First-principles data

formula & system & method & remark & ¹⁷O quadrupole coupling constant (C_Q) [MHz] \\
\hline
a-Ga-Zn-O (cation ratio Ga:Zn = 1:1) & O atom (bonded to 2 Ga and 1 Zn; 2.91 Å from the defect) at an O vacancy holding one H (charge -1; as H on metal; the missing O was bonded to 2 Ga and 1 Zn; nearest metals Ga at 1.9 Å, Zn at 1.9 Å, Ga at 2.4 Å, Zn at 3.2 Å and Ga at 3.3 Å) & HSE06 on r²SCAN geometries & such values missed their lab check; a learned potential made the glass; metals trap two of the electrons, and in HSE06 such forms are almost never as stable as charge +1 & 6.04 \\